Simulation summary

According to LDA, the (100) surface of CaPd2SiP (I4mm) (6.2 Å film) (remark: doubtful: it includes the strain energy of another functional's geometry) has a specific surface energy of 1.34 J m⁻².
At the TASK level, a (001) slab of RaPo (Fm-3m, no. 225) (14.6 Å film) shows an ionisation energy of 4.20 eV.
According to r2SCAN-L, a neutral vanadium monovacancy (v_{V}) in Ta2Nb3VC3 (P3m1, no. 156) (36-atom cell, from the pure elements) (remark: doubtful: it includes the strain energy of another functional's geometry) has an E_form of 4.33 eV.
According to HSE06, a (100) slab of CaAg2SnS4 (I-42m, no. 121) (9.2 Å film) has a ⟨dNN⟩ of 2.432 Å, a vertical distance between the film's topmost and bottommost nuclei of 8.960 Å and a shortest nearest-neighbor distance of 2.365 Å.
According to LDA, a (10-10) slab of TiTaAl (P63/mmc, no. 194) (11.8 Å film) has an electronic density of states near the Fermi level (within about 0.2 eV) of 0.790 states/eV per atom.
According to LAK, neutral antisite Ga on the Mg sublattice (Ga_{Mg}) (site 4 of 5) in Mg14GaSn (P4/mmm, no. 123) (32-atom cell, from the pure elements) (remark: doubtful: it includes the strain energy of another functional's geometry) has an E_form of -0.10 eV.
At the N12 level, neutral antisite Y on the Pd sublattice (Y_{Pd}) in YPd4Zn8 (C2/m, no. 12) (26-atom cell, from the pure elements) (remark: doubtful: it includes the strain energy of another functional's geometry) shows an E_form of 1.98 eV.
At the HSE06 level, a (100) slab of Pb4SnTe5 (Immm, no. 71) (6.8 Å film) (remark: doubtful: the gap is so narrow that the bands may be crossed or inverted) shows a theoretical lowest direct band-gap energy E_dir of 0.082 eV. In the lab, Pb0.8Sn0.2Te (alloy, Fm-3m) shows a band gap of 0.21 eV (300 K, p-type, near-surface region, from extrapolation of capacitance curve, electrolyte capacitance-voltage).
According to r2SCAN, the (001) surface of celestine (SrSO4) (Pnma) (10.3 Å film) has a theoretical E_gap of 6.09 eV.
According to r2SCAN+SOC, Cl on the S site (Cl_{S}) in Sc6Te3SeS2 (C2/m, no. 12) (25% Cl) has an electronic density of states near the Fermi level (within about 0.4 eV) of 0.439 states/eV per atom.
According to MACE-MPA-0 (machine-learned potential), NaLiMnBr2Cl2 (Pm) has a formation energy from the elements of -1.51 eV per atom.
According to TM, SrCaNi4F12 (C2/m) has a highest spin moment of any atom of 1.729 μ_B.
At the r2SCAN level, MgZr2Sn (I4/mmm) shows a mean atomic volume of 21.7 Å^3/atom.
At the optPBE-vdW level, a neutral La monovacancy (V_{La}) (20-fold site) in LaPt5Sb (P-1, no. 2) (42-atom cell, from the pure elements) (remark: doubtful: it includes the strain energy of another functional's geometry) shows an E_form of 5.65 eV.
At the PBEsol level, Pd on the Ru site (Pd_{Ru}) in NbRuCu4 (F-43m, no. 216) (12.5% Pd) shows an electronic density of states near the Fermi level (within about 0.4 eV) of 0.562 states/eV per atom.
At the PBEsol level, La2MnRh4B4 (C2/m, no. 12) shows an electronic density of states near the Fermi level (within about 0.4 eV) of 0.353 states/eV per atom, a spin polarisation of the electronic states near the Fermi level of -35.21 %, a highest spin moment of any atom of 1.448 μ_B and a formation energy referenced to the Fmmm phases of La2Mn5B4 and La2Rh5B4 of -9.201 meV/atom.